{"formula": "Ga12P6BiSb4As", "sg": "Cm", "case": "on the lattice of In12P6BiSb4As", "xc": "PBEsol", "DOS within ~0.4 eV of EF [states/eV per atom]": 0.127}
{"formula": "Ta8Nb2Ge5", "sg": "C2/m", "xc": "PBE", "remark": "doubtful: the cells may differ in a second way, such as a distortion that only some of them made, so their differences needn't come from the stated change", "DOS within ~0.4 eV of EF [states/eV per atom]": 0.492}
{"formula": "Cu2SSe", "sg": "P3m1", "case": "+2% biaxial strain in the (0001) plane", "xc": "PBEsol", "DOS within ~0.4 eV of EF [states/eV per atom]": 0.347, "E(ε) − E(0) [meV/atom]": 7.870, "average in-plane stress (tensile positive) [GPa]": 3.607}
{"formula": "monoclinic Mo2Se8SnTi", "sg": "C2/m", "case": "-2% [001] uniaxial strain", "xc": "GFN1-xTB (tight binding)", "remark": "doubtful: it relaxed to a cell whose proportions differ from the given one's by over 8%", "DOS within ~0.4 eV of EF [states/eV per atom]": 0.840, "E(ε) − E(0) [meV/atom]": 1.092, "applied uniaxial stress (σ > 0 for tension) [GPa]": -0.857}